DFT results

| crystal | case | functional | remark | ¹⁷O quadrupolar coupling constant C_Q [MHz] | quadrupolar asymmetry parameter η_Q |
|---|---|---|---|---|---|
| a-InGaZnO4 (low density, 5.24 g/cc) | O atom (bonded to 1 In and 3 Zn; 3.17 Å from the defect) at an O vacancy holding one H (charge -1; as H on metal; the missing O was bonded to 2 Ga and 1 Zn; nearest metals Ga at 2.0 Å, Ga at 2.2 Å, In at 2.6 Å, Zn at 2.6 Å and Ga at 3.3 Å) | r²SCAN | such values missed their lab check; a learned potential made the glass; it may ionize in a larger cell; metals trap two of the electrons, and in HSE06 such forms are almost never as stable as charge +1 | -1.51 | 0.75 |